{"formula": "sample 3 of the Si/amorphous Ti0.50Si0.50 junction with Si replaced by Sb at site 4 of the film (neighbour shell of 7 Ti and 3 Si)", "xc": "a tunnelling model on HSE06 + spin-orbit coupling", "log₁₀ of contact resistivity ρc in Ω-cm²": -9.31}
{"formula": "substitutional Ga on Si site 1 (1 Ge and 3 Si neighbors) in layer 4 of the a-Ti0.33(Si,Ge)0.67/Si0.5Ge0.5 interface (sample 4)", "xc": "a tunnelling model on r²SCAN (VASP, unrelaxed)", "log₁₀ of contact resistivity ρc in Ω-cm²": -9.37}
{"formula": "sample 1 of the Ge/amorphous Ti0.50Ge0.50 junction with Ge replaced by Ga at site 7 of the film (neighbour shell of 7 Ti and 1 Ge)", "xc": "a tunnelling model on r²SCAN (VASP, relaxed)", "log₁₀ of contact resistivity ρc in Ω-cm²": -9.10}
{"formula": "In dopant occupying Si site 1 in plane 1 of an amorphous Ti0.50Si0.50 contact to Si (1 Ti and 4 Si nearest neighbors, sample 10)", "xc": "a tunnelling model on HSE06 + spin-orbit coupling", "log₁₀ of contact resistivity ρc in Ω-cm²": -8.15}
{"formula": "S for Ge in the film (site 10, with 8 Ti and 1 Si as neighbours) at a contact of amorphous Ti0.62(Si,Ge)0.38 on Si0.5Ge0.5, sample 1", "xc": "a tunnelling model on HSE06 + spin-orbit coupling", "log₁₀ of contact resistivity ρc in Ω-cm²": -8.65}
{"formula": "S for Si in the film (site 10, with 5 Ti and 3 Si as neighbours) at a contact of amorphous Ti0.50Si0.50 on Si, wide sample 6", "xc": "a tunnelling model on HSE06 + spin-orbit coupling", "log₁₀ of contact resistivity ρc in Ω-cm²": -8.97}
{"formula": "a-Ti0.33Si0.67/Si interface model 2 with Ga_Si in plane 3 (site 1, 4 Si in the first shell)", "xc": "a tunnelling model on r²SCAN (VASP, relaxed)", "log₁₀ of contact resistivity ρc in Ω-cm²": -9.33}
{"formula": "a-Ti0.50Si0.50/Si contact sample 1 with interstitial P in the film (site 2, neighbors: 1 Ti, 4 Si)", "xc": "a tunnelling model on r²SCAN (VASP, relaxed)", "log₁₀ of contact resistivity ρc in Ω-cm²": -9.26}
{"formula": "As for Si in plane 1 (site 3, with 4 Ti and 2 Si as neighbours) at a contact of amorphous Ti0.50Si0.50 on Si, sample 14", "xc": "a tunnelling model on HSE06 + spin-orbit coupling", "log₁₀ of contact resistivity ρc in Ω-cm²": -9.16}
{"formula": "a-Y0.33Si0.67/Si interface model 4 with As_Si in plane 3 (site 3, 4 Si in the first shell)", "xc": "a tunnelling model on HSE06 + spin-orbit coupling (our DFT code)", "log₁₀ of contact resistivity ρc in Ω-cm²": -9.34}
{"formula": "a-Ni0.50Si0.50/Si interface model 1 with B_Si in plane 3 (site 1, 4 Si in the first shell)", "xc": "a tunnelling model on HSE06 (our DFT code, unrelaxed)", "log₁₀ of contact resistivity ρc in Ω-cm²": -9.24}
{"formula": "amorphous Ti0.50(Si,Ge)0.50 contact to Si0.5Ge0.5 with As substituted for Ge at film site 24 (neighbours: 7 Ti, wide sample 6)", "xc": "a tunnelling model on r²SCAN (VASP, relaxed, force limit: 0.01)", "log₁₀ of contact resistivity ρc in Ω-cm²": -8.86}
{"formula": "a-Ti0.50Si0.50/Si interface model 26 with Al_Si in plane 3 (site 2, 4 Si in the first shell)", "xc": "a tunnelling model on r²SCAN (VASP, relaxed)", "log₁₀ of contact resistivity ρc in Ω-cm²": -8.94}
{"formula": "P for Ge in plane 2 (site 1, with 2 Ge and 2 Si as neighbours) at a contact of amorphous Ti0.50(Si,Ge)0.50 on Si0.5Ge0.5, sample 2", "xc": "a tunnelling model on HSE06 + spin-orbit coupling", "log₁₀ of contact resistivity ρc in Ω-cm²": -9.12}
{"formula": "indium dopant occupying germanium site 3 in atomic plane 1, surrounded by 3 Ti, 1 Ge and 2 Si atoms, in sample 3 of the interface between Si0.5Ge0.5 and amorphous Ti0.62(Si,Ge)0.38", "xc": "a tunnelling model on HSE06 + spin-orbit coupling", "log₁₀ of contact resistivity ρc in Ω-cm²": -8.91}
{"formula": "Sn for Si in plane 4 (site 1, with 4 Si as neighbours) at a contact of amorphous Zr0.50Si0.50 on Si, sample 2", "xc": "a tunnelling model on r²SCAN (VASP, relaxed, force limit: 0.01, spin orbit: False)", "log₁₀ of contact resistivity ρc in Ω-cm²": -9.16}